Sc2ZrGa2, (101) film, about 12 Å thick (on the ordered crystal's own axes), with In for the outermost Ga by HSE06 → calculated band gap 0.00 eV
LaYIr2P2O2 in No. 99, S incorporated on the P sublattice (site 1 of 2), substituted fraction x = 1/8 by PBEsol → substitution energy 0.88 eV
In6PAs4Sb in No. 156, Pb incorporated on the In sublattice (site 4 of 6), substituted fraction x = 1/18 by rev-vdW-DF2 (remark: doubtful: it includes the strain energy of another functional's geometry) → substitution energy 1.01 eV
Hf2Ta3, (001)-oriented slab, film thickness ~9 Å, {433}-oriented with respect to the parent cubic axes by r2SCAN → calculated band gap 0.00 eV
ZrCoZn4 in No. 51 by PET-OMat-S (machine-learned potential) → formation energy -0.19 eV per atom
CaMg5P4 (11-20) surface in No. 164, thickness t = 8.4 Å by BEEF-vdW → electron affinity 3.39 eV
YAgCu in I4mm by PET-OMAD-S (machine-learned potential) → elastic constant C44 34.32 GPa, Poisson's ratio (Hill average) 0.338, longitudinal speed of sound in a polycrystal 4.091 km/s, transverse speed of sound in a polycrystal 2.023 km/s, elastic Debye temperature 254.4 K
Co2PdNi2 in I4/mmm, (110) surface, 7.2 Å film by HISS → net magnetic moment 1.22 μB per atom
FeRh2Ge (100) surface in No. 139, thickness t = 7.9 Å by WC → work function 4.57 eV
ZrSnS2Se2 in No. 9, Sb incorporated on the Sn sublattice, substituted fraction x = 1/4 by PBEsol → substitution energy 0.43 eV
UAu2 (10-10) surface in No. 191, thickness t = 8.3 Å by PBEsol (remark: not the ground state) → work function 4.80 eV
Ba3CaZn2N2Sb2 in No. 6 by WC → hole mass (harmonic mean over directions) 0.197 m_e, energy of mixing from Ca2ZnNSb and Ba2ZnNSb in the P21/m structure 16.91 meV/atom
Cs2TeCl4Br2 in I4/mmm, (100) surface, 3.8 Å film by HSEsol → electron affinity 3.23 eV
Cd3Zn5S5Se3 in No. 8, neutral Cu interstitial defect, supercell size: 32 atoms by PBEsol+D3(BJ) → calculated widest gap near the Fermi level 0.802 eV, calculated gap between filled and empty levels 0.000 eV
Ti4ZnN2 in Cmcm, neutral C interstitial, 42-atom cell by HISS → density of states within about 0.4 eV of the Fermi level 0.292 states/eV per atom
In4NAs3 in No. 38, Ge incorporated on the As sublattice (site 1 of 2), substituted fraction x = 1/12 by r²SCAN+rVV10 (remark: doubtful: it includes the strain energy of another functional's geometry) → substitution energy 1.34 eV
LaHfAu2Ga2 in P-6m2, (11-20) surface, 8.9 Å film by r²SCAN+SOC (remark: doubtful: it includes the strain energy of another functional's geometry) → surface energy 1.50 J/m²
Sr2RuH6 (111) surface in No. 225, thickness t = 13.0 Å by r²SCAN+SOC → electron affinity 0.83 eV
Hf2TiGe2 in P4/mbm by HSE06 → density of states within about 0.4 eV of the Fermi level 0.556 states/eV per atom
LaNbPO in P4/nmm, (100) surface, 12.0 Å film by LDA → work function 3.63 eV
MgCd2S3 in Cmc21, (010) surface, 10.6 Å film by r2SCAN → ionization potential 6.38 eV
SrAg2GaSn (010) surface in No. 44, thickness t = 9.0 Å by HSE06 → work function 3.57 eV
NbW4 (110) surface in No. 12, thickness t = 8.5 Å by r2SCAN → work function 4.45 eV
Cs2TiClBr5 in No. 107 by PET-OMat-S+D3(BJ) (machine-learned potential) → lowest optical phonon at the zone centre (negative if imaginary) 36.63 cm⁻¹